* monoclinic ordered Cd0.5Zn0.5WO4 (#3), under uniaxial strain of +2.4% in the [100] direction, other dimensions fixed: PBE0@PBE computed minimum direct band gap 5.503 eV
* ReO3-type AlF3: GW (G0W0 from PBE) computed minimum direct band gap 13.35 eV; vs measured: AlF3 (R-3c): band gap = 11.0 eV (approximate value)
* cubic BaTiO3 (Pm-3m): HSEsol computed minimum direct band gap 3.176 eV; vs measured: band gap = 3.41 eV (thermal gap from high-temperature equilibrium conductivity (above 600 C), conductivity minimum vs PO2)
* HfO2, two-dimensional crystal: HSE06@PBE computed minimum direct band gap 6.943 eV